Simulation summary

Task: estimate the transition-state theory on optB88-vdW//r2SCAN+rVV10 (no better than guessing on published processes) result for the initial uptake of tris(acetylacetonato)ruthenium with no inhibitor on bare Ru(0001) versus amorphous HfO2 with 6.7 OH per nm² (precursor at 10 Pa) (remark: r2SCAN+rVV10 missed its lab check on sticking probabilities; first steps on ideal surfaces, not a film's selectivity; one patch of a glass that a learned potential made; this approach missed its lab check on selectivity; uptake on Ru(0001) may be too high).
Answer: lg of the substrate-to-substrate uptake rate ratio, Ru(0001) divided by HfO2, T = 250 °C 5.5 and lg of the substrate-to-substrate uptake rate ratio, Ru(0001) divided by HfO2, T = 350 °C 6.0